## Ti$_{4}$CrWAl$_{2}$Ga$_{2}$ (P2/m), (2,2) superlattice
PBEsol results
Ga–neighbour distance averaged over the 9 closest atoms: 2.619 angstrom
Al–neighbour distance averaged over the 9 closest atoms: 2.649 angstrom